Compound  Symmetry  Theory  Room-temperature resistivity [μΩ-cm]
Al₅Ag₃Ac₂  P4mm, #99  r2SCAN meta-GGA  25.5